Computed values

monoclinic Hf₃ZrNi₄Ga₂Sb₂ (No. 5) / SevenNet-l3i5 (machine-learned potential) / polycrystalline shear modulus in the Voigt-Reuss-Hill approximation 37.99 GPa / Young's modulus E in the Hill approximation 104.1 GPa / largest normal-mode wavenumber at the simulation cell's Brillouin-zone center 229.9 cm⁻¹ / ΔE_mix vs. I-42d Zr₂Ni₂GaSb and I-42d Hf₂Ni₂GaSb 0.449 meV/atom / ν_H 0.370 / longitudinal wave speed c_L in a polycrystal 4.435 km/s
Y2RuFe3 (P63/mmc), (10-10) surface, 13.1 Å film / DFT (PBEsol) / computed band gap 0.00 eV
tetragonal HfFeGe(001) surface (No. 139), 19.7-Å-thick slab / PBEsol+DMFT / long-time d-shell moment in the paramagnet (maximum over sites) 1.750 Bohr magnetons / instantaneous d-shell moment (maximum over sites) 2.322 Bohr magnetons
hexagonal Zr₅Si₃N (No. 193), Hf replacing Zr (8-fold site), substitution level 1/20 / r2SCAN+D3(BJ) / substitution energy E_sub 0.08 eV
monoclinic Ba₄Au₅Ge₃ (No. 8), neutral missing Ge atom (next to 3 Au), 36-atom supercell / HSE06 hybrid DFT / N(E) within ~0.4 eV of E_F 0.328 states/eV per atom
tetragonal CeOs₂Si₂ (No. 139) / r2SCAN meta-GGA / N(E) within ~0.2 eV of E_F 0.993 states/eV per atom
orthorhombic Y₂Rh₂Zn(100) surface (No. 71), 10.2-Å-thick slab / DFT (PBEsol) / specific surface energy 1.53 J m⁻²
orthorhombic La₅Ir₂Sb (No. 69) / r2SCAN meta-GGA / N(E) within ~0.4 eV of E_F 0.861 states/eV per atom
tetragonal BaMgAsF(100) surface (No. 129), 13.1-Å-thick slab / DFT (PBEsol) / ionization potential (IP) 3.81 eV
CaPb₂Br₆, Te replacing Br (next to 3 Pb) in a sheet, substitution level 1/18 / DFT-LDA / total magnetic moment per cell 1 Bohr magnetons / maximum local spin moment 0.613 Bohr magnetons
MgSc2Hf (R-3m), (10-10) surface, 4.6 Å film / DFT-LDA / N(E) within ~0.2 eV of E_F 1.797 states/eV per atom
trigonal Sc₂Pt₃Sn(10-10) surface (No. 164), 4.0-Å-thick slab / HSE06 hybrid DFT / work function 3.80 eV
trigonal ScNb₂B₆ (No. 162), neutral missing Sc atom, 54-atom supercell / r2SCAN+SOC / N(E) within ~0.4 eV of E_F 0.185 states/eV per atom
trigonal SnHgS₂(11-20) surface (No. 164), 3.6-Å-thick slab / PET-OMAD-S (machine-learned potential) (remark: doubtful) / specific surface energy 0.21 J m⁻²
monoclinic Hg₆TeSSe₄ (No. 8) / r2SCAN0 (remark: doubtful: it includes the strain energy of another functional's geometry) / ΔE_mix vs. Cmc21 Hg₃SSe₂ and Cmc21 Hg₃TeSe₂ 3.897 meV/atom
orthorhombic Zn₂HfO₄ (No. 74), Sb replacing Zn (4-fold site), substitution level 1/8 / DFT-LDA (remark: doubtful: the moment doesn't fit the electron count, so bands are partly filled on this k-mesh) / computed widest gap in the density of states around E_F 1.455 eV / computed HOMO-LUMO gap 0.000 eV